Computed values

monoclinic K₃Ag₂FeCl₉ (potassium silver iron chloride) in C2/m | HSE06 | theoretical band gap 0.00 eV
cubic Ca-Ir-Al compound Ca₆Ir₇Al₁₆ in Fm-3m | r2SCAN | electrons per atom (filled shells, Ir 5d) 8.3 | band centre from the Fermi level (filled shells, Ir 5d) -2.98 eV | electrons per atom (filled shells, Al 3p) 2.3 | band centre from the Fermi level (filled shells, Al 3p) -3.64 eV
rhombohedral RbScS₂ (rubidium scandium sulfide) in R-3m | r2SCAN | bulk over shear modulus 1.59 | longitudinal sound speed 5.38 km/s | transverse sound speed 3.14 km/s | mean sound speed 3.49 km/s | Debye temperature 358 K | minimum lattice thermal conductivity 0.77 W/(m K)
hexagonal Li-Zn-Sn compound Li₃Zn₂Sn₄ in P6₃/mmc | r2SCAN | nearest neighbours (Zn–Sn) 2.69 Å | nearest neighbours (Li–Zn) 2.79 Å | nearest neighbours (Li–Sn) 2.99 Å
tetragonal Rh-Pt-Cu compound Rh₄Pt₅Cu in P4/mmm | r2SCAN | volume 14.4 Å³ per atom
tetragonal In-Sn compound In₂Sn in I4/mmm | r2SCAN | unscreened plasma energy of free electrons 9.28 eV | least unscreened plasma energy over polarisations 8.92 eV | lowest plasmon 11.69 eV | plasmonic quality −ε1/ε2 at 633 nm 2.2 | sunlight absorbed by an opaque piece 11 % | daylight through a 10 nm film 13 %
monoclinic MgCoF₅ (magnesium cobalt fluoride) in C2/c | r²SCAN+U | nearest neighbours (Co–F) 1.83 Å | nearest neighbours (Mg–F) 1.95 Å
orthorhombic Y₃TeO₇ in Cmcm | r2SCAN | states at the Fermi level 0.15 per eV per atom
monoclinic Sc₃InSe (scandium indium selenide) in P2₁/m | r2SCAN | volume 22.2 Å³ per atom
NaPdBr5 in C2/c | HSE06 | theoretical band gap 0.46 eV
orthorhombic Y-Nb-Rh-Bi compound YNbRh₂Bi₂ in Pmn2₁ | r2SCAN | electron mass (along c) 0.55 m_e | electron mass (along a) 1.2 m_e | electron mass (along b) 2.0 m_e
hexagonal SrNiAs (strontium nickel arsenide) in P-6m2 | r2SCAN | plasma frequency 4.29 eV | rms Fermi velocity 5.01 ×10⁵ m/s | resistivity times mean free path 14.8 ×10⁻¹⁶ Ω m² | lowest plasma frequency 1.37 eV | highest plasma frequency 5.17 eV | resistivity times mean free path along best axis 10.7 ×10⁻¹⁶ Ω m²
orthorhombic Sr-Pd-Al compound Sr₃Pd₂Al₂ in Pbcm | r2SCAN | electrons per atom (filled shells, Pd 4d) 9.5 | band centre from the Fermi level (filled shells, Pd 4d) -3.10 eV | electrons per atom (filled shells, Al 3p) 2.8 | band centre from the Fermi level (filled shells, Al 3p) -1.60 eV
rhombohedral Ba-Mg-Zn compound BaMg₂Zn₉ in R-3m | r2SCAN | wavelength (dip in reflectance) 670 nm | reflectance (dip in reflectance) 70 %
cubic Fr₂LiLuI₆ (francium lithium lutetium iodide) in Fm-3m | r²SCAN+rVV10 | theoretical band gap 3.67 eV
CsCuHfSe2S in Cmcm | r²SCAN+rVV10 | distance to the next valence band 0.27 eV